pristine Cu(111), reaction [C6H5N]H* + RuO4 → [C6H5N]ORuO2(OH)* at a full inhibitor layer of aniline (bound by aniline → C6H6N* + ½ H2; 5.4 per nm²), less one molecule per cell,, supercell area 1.48 nm², p_gas = 10 Pa by transition-state theory on r2SCAN+rVV10 (remark: not checked against measurements; the adsorbed precursor is ionized, so this holds only at about one per cell; with estimated vibrations) → log₁₀ of the Arrhenius prefactor for the surface reaction starting from the adsorbed state, in s⁻¹, at 250 °C 11.6